Simulation summary

the reaction Al(N(CH3)2)3* + TaF5* → Al(N(CH3)2)3F* + TaF4* on Al-terminated Al3Ta(110) by rev-vdW-DF2 (remark: this method missed its lab check; the barrier may be too low, as DFT didn't follow the whole path) => activation barrier from reactants adsorbed at infinite separation 0.79 eV
ScCl₂I···SiH₂ClI product complex formed by gas-phase ligand exchange between ScCl₃ and SiH₂I₂, spin singlet by ωB97X-D3(BJ) => d(Sc–Cl) for the bond broken by the reaction 2.57 Å, Mayer bond order of the Sc–Cl bond broken in the reaction 0.42, d(Si–I) for the bond broken by the reaction 3.68 Å, Mayer bond order of the Si–I bond broken in the reaction 0.07, r_Sc–I (bond formed during the reaction) 2.64 Å, Sc–I Mayer BO (bond made in the reaction) 1.04